DFT results

| Compound | Case | Method | Remark | Interlayer binding energy (per interface) [meV/Å²] |
|---|---|---|---|---|
| a 5-layer stack of MoS2 in AbA BcB CbC BaB AbA stacking | sites lettered from the bottom, anions in capitals | optB86b-vdW | not checked against measurements; this method probably binds layers somewhat too strongly | 25.29 |